* Hf2Ni3CuGa2 in P3m1, #156, +1.5% strain applied along the [0001] axis: PET-OMat-S (machine-learned potential) cell volume per atom 14.7 Å^3/atom
* Ge6SSe4Te in Cm, #8: vdW-DF-cx theoretical bandgap energy 0.17 eV
* scheelite SrWO4 in I41/a, -2.4% biaxial strain in the (110) plane: WC theoretical minimum direct band gap 4.333 eV
* ThBi in P63/mmc, #194: PET-MAD-S 1.6 (machine-learned potential) cell volume per atom 35.4 Å^3/atom
* AuNi2InSn4 in P-3m1: MACE-MPA-0 (machine-learned potential) cell volume per atom 21.5 Å^3/atom
* La2YNi9 in R-3m, #166, +3.38% shear, axes [0001] and [1-100]: vdW-DF-C09 density of electronic states g(E) within roughly 0.4 eV on either side of the Fermi level 1.000 states/eV per atom
* C14H14Cl2N2OZn in P-1, at 1 GPa: HSE06+D3(BJ) (remark: doubtful: the cell isn't fully relaxed) electron band mass 5.10 m0
* Ni2PdAl in P4/mmm, #123: PBEsol (remark: without LO-TO splitting) highest Γ-point phonon frequency 310 1/cm
* ScAlTe3 in Cmc21, #36: TASK electron band mass 0.87 m0
* SbTeO in I4/mmm, #139: HSE06 (remark: doubtful: it includes the strain energy of another functional's geometry) E_form -0.49 eV per atom
* W3MoMn8 in P3m1, #156: MACE-MPA-0 (machine-learned potential) E_form -0.15 eV per atom
* SnC in R3m: HSE06 theoretical minimum direct band gap 1.735 eV